Computed values

| compound | space group | method | modulus of rigidity [GPa] | E [GPa] |
|---|---|---|---|---|
| Sc2TiN3 | #71 | DFT (r2SCAN) | 186 | 443 |
| K2GaAlSn4 | #4 | DFT (r2SCAN) | 30 | 71 |
| wurtzite lanthanum mononitride | #186 | DFT (r2SCAN) | 21 | 58 |
| Cs2SnF6 (cesium hexafluorostannate(IV)) | #164 | DFT (r2SCAN) | 12 | 31 |